First-principles data

MnZnSn in P4/nmm / r²SCAN (remark: not the ground state) / density of states within about 0.2 eV of the Fermi energy: 0.479 states/eV per atom / spin polarisation near the Fermi level: -36.69 % / largest on-site spin moment: 3.723 Bohr magnetons
Na₂NiO₂ in R3̄m / PBEsol / density of states within about 0.2 eV of the Fermi energy: 0.435 states/eV per atom / spin polarisation near the Fermi level: 75.69 % / largest on-site spin moment: 1.011 Bohr magnetons
ZnFe7N2 in I4/mmm / r²SCAN / density of states within about 0.2 eV of the Fermi energy: 0.517 states/eV per atom / spin polarisation near the Fermi level: -78.86 % / largest on-site spin moment: 3.015 Bohr magnetons
L11 PtAg / LDA (VWN) / density of states within about 0.2 eV of the Fermi energy: 0.408 states/eV per atom / ⟨vF⟩: 8.363 10⁵ m/s
NbW in Fd-3m, -1% uniaxial strain along [001] / WC / density of states within about 0.2 eV of the Fermi energy: 0.635 states/eV per atom / ⟨vF⟩: 7.463 10⁵ m/s
ZrTiGe in P-62m / r2SCAN+rVV10 / density of states within about 0.2 eV of the Fermi energy: 0.567 states/eV per atom
TiWC in Cm / r²SCAN / density of states within about 0.2 eV of the Fermi energy: 0.367 states/eV per atom
WPd₂Ag in P4/mmm, (001) plane strained biaxially by -0.75% / LDA / density of states within about 0.2 eV of the Fermi energy: 0.499 states/eV per atom / ⟨vF⟩: 5.387 10⁵ m/s
VHf₂WC₄ in Pmmm / rev-vdW-DF2 / density of states within about 0.2 eV of the Fermi energy: 0.425 states/eV per atom
Sn in P-62m / r²SCAN / density of states within about 0.2 eV of the Fermi energy: 0.559 states/eV per atom
SrLaAg2Ga2 in P-3m1 / r²SCAN / density of states within about 0.2 eV of the Fermi energy: 0.875 states/eV per atom / ħω_p (directional average): 4.003 eV / ab-plane unscreened plasma frequency: 4.210 eV / ħω_p,c: 3.554 eV / ρ × λ (directional average): 13.05 10⁻¹⁶ Ω m² / basal-plane ρλ: 12.21 10⁻¹⁶ Ω m²
Ru₂CuAl₃ in Cmmm, pressurized to 5 GPa / LDA / density of states within about 0.2 eV of the Fermi energy: 0.314 states/eV per atom
HfPt₂Cu in I4/mmm / HISS / density of states within about 0.2 eV of the Fermi energy: 0.291 states/eV per atom / ⟨vF⟩: 7.409 10⁵ m/s
Ta₂HfVN₄ in P4mm, lattice fixed to that of Ta₂NbVN₄ / vdW-DF3-opt2 / density of states within about 0.2 eV of the Fermi energy: 0.476 states/eV per atom
LaTiAs₂ in R3̄m / PBEsol / density of states within about 0.2 eV of the Fermi energy: 0.614 states/eV per atom / ⟨vF⟩: 3.716 10⁵ m/s / modulus of rigidity (Hill average): 50.02 GPa / Hill-averaged Young's modulus: 127.6 GPa / C11: 152.4 GPa / C12: 49.64 GPa
AgCu₃Ga₂ in P3m1, lattice fixed to that of AgCu₃Al₂ / PBEsol / density of states within about 0.2 eV of the Fermi energy: 0.292 states/eV per atom / ħω_p (directional average): 8.158 eV / ab-plane unscreened plasma frequency: 8.304 eV / ħω_p,c: 7.859 eV / ρ × λ (directional average): 8.071 10⁻¹⁶ Ω m² / basal-plane ρλ: 7.456 10⁻¹⁶ Ω m²
TiTa₂Mo in Fm3̄m / WC / density of states within about 0.2 eV of the Fermi energy: 1.447 states/eV per atom / ⟨vF⟩: 4.586 10⁵ m/s
LaCd₅ in P6/mmm / LDA / density of states within about 0.2 eV of the Fermi energy: 0.417 states/eV per atom
AlB₃Sb₃As in Pm / r²SCAN / density of states within about 0.2 eV of the Fermi energy: 0.047 states/eV per atom
Sc4PAs3 in Cmmm / HSE06 / density of states within about 0.2 eV of the Fermi energy: 0.080 states/eV per atom
SrMgPt2Al in I-4m2 / optPBE-vdW / density of states within about 0.2 eV of the Fermi energy: 0.421 states/eV per atom
BaLaZn₂Ge₂ in P3̄m1, lattice fixed to that of BaLaZn₂Si₂ / HSE06 / density of states within about 0.2 eV of the Fermi energy: 0.435 states/eV per atom
InGa₂PSb₂ in P3m1, pressurized to 2 GPa / rMS-RPBEl / density of states within about 0.2 eV of the Fermi energy: 0.077 states/eV per atom
Ti₂WB₂ in P4/mbm / PBEsol+SOC / density of states within about 0.2 eV of the Fermi energy: 0.484 states/eV per atom